SrRu2IrGa4 (space group R-3m)
functional: r²SCAN+SOC
D(E) averaged from about 0.4 eV below to about 0.4 eV above E_F: 0.481 states/eV per atom

La3Ir7Pd2 (space group C2/m), Ag substituting for Ir (6-fold site), 1 in 21
functional: r2SCAN
D(E) averaged from about 0.4 eV below to about 0.4 eV above E_F: 0.689 states/eV per atom

Ag2ZnSiS2Se2 (space group P1)
functional: PBEsol
effective mass of electrons: 0.14 mₑ

hexagonal TiPdSi (space group P6̄2m)
functional: r2SCAN
formation energy per atom: -0.84 eV/atom

hexagonal Sc₃PdAl₃Si₂ (space group P6̄2m)
functional: PET-OMAD-S (machine-learned potential)
incompressibility: 104 GPa

monoclinic PdGeBi (space group C2/m), (001) surface plane, film thickness 15.0 Å
functional: PBEsol
surface energy σ: 0.66 J m-2

orthorhombic Ba₄Sn₁₁Ge (space group Imm2)
functional: r²SCAN+SOC
D(E) averaged from about 0.4 eV below to about 0.4 eV above E_F: 0.455 states/eV per atom

trigonal CdZn₅Te₆ (space group P3m1), neutral native zinc interstitial, 36-atom supercell, elemental reference states
functional: BEEF-vdW
remark: doubtful: it includes the strain energy of another functional's geometry
energy of formation: 1.88 eV

CuBiO3 (space group P21/c)
functional: PBEsol
remark: without LO-TO splitting
highest phonon wavenumber at q = 0 (without LO–TO splitting): 627 1/cm

CaY2AlO (space group P4/mmm)
functional: mBEEF
D(E) averaged from about 0.4 eV below to about 0.4 eV above E_F: 0.438 states/eV per atom

rhombohedral potassium metathioborate (space group R3̄c), cesium atom occupying a potassium lattice site, sublattice concentration 1/6
functional: LDA
remark: doubtful: it includes the strain energy of another functional's geometry
energy of substitution: 0.01 eV

Ag2CdSiS3Se (space group Cm)
functional: HSE06
mean atomic volume: 23.3 Å^3/atom

monoclinic copper aluminium ditelluride (space group Pm), 2D form, 2 ML
functional: HISS
E_vac − E_CBM: 3.09 eV

L12 MgPt₃, neutral platinum on the magnesium site, supercell of 32 atoms
functional: mBEEF
D(E) averaged from about 0.4 eV below to about 0.4 eV above E_F: 0.781 states/eV per atom

tetragonal copper zinc tin sulphide (space group I4̄), platinum atom occupying a zinc lattice site, sublattice concentration 1/4
functional: r2SCAN
unit-cell parameter a: 5.407 Å
unit-cell parameter c: 10.85 Å
doped-site bond distance d_avg, averaged over the 4 nearest neighbours: 2.354 Å
change in cell volume per atom: 0.015 %

orthorhombic Hf₂Ni₂GaBi (space group Fdd2), selenium atom occupying a bismuth lattice site, sublattice concentration 1/4
functional: SCAN+rVV10
calculated largest spacing between adjacent energy levels near the Fermi level: 0.495 eV
calculated ε(lowest unoccupied) − ε(highest occupied): 0.000 eV

tetragonal TiRhCu (space group I4mm), neutral oxygen interstitial, supercell of 27 atoms
functional: PBEsol
D(E) averaged from about 0.4 eV below to about 0.4 eV above E_F: 0.598 states/eV per atom

tetragonal Cd₃SnSe₄ (space group I4̄2m)
functional: PET-OMat-S (machine-learned potential)
mean atomic volume: 32.1 Å^3/atom

monoclinic nickel metasilicate (space group C2/c), (001) surface plane, film thickness 4.9 Å
functional: HSE06
remark: doubtful: the cells may differ in a second way, such as a distortion that only some of them made, so their differences needn't come from the stated change
E_vac − E_CBM: 3.99 eV

orthorhombic TaAg₆Pt₂ (space group Immm)
functional: PET-OMAD-S (machine-learned potential)
Debye temperature from elastic wave velocities: 236.3 K

orthorhombic Ti₄Ru₃Cu (space group Pmmm), scandium atom occupying a titanium lattice site (next to 4 Cu and 4 Ru), sublattice concentration 1/16
functional: HSE06
D(E) averaged from about 0.4 eV below to about 0.4 eV above E_F: 0.426 states/eV per atom

orthorhombic Ta₂Ni₅ (space group Ibam), (010) surface plane, film thickness 10.9 Å
functional: HSE06
work function: 4.47 eV

tetragonal Sr₂IrPt₃Ge₄ (space group P4̄m2), neutral native strontium interstitial, supercell of 30 atoms
functional: optPBE-vdW
D(E) averaged from about 0.4 eV below to about 0.4 eV above E_F: 0.418 states/eV per atom

tetragonal UNI (space group P4/nmm), 2D form, 1 layer thick
functional: rVV10
max. atomic spin moment m_s: 1.594 μ_B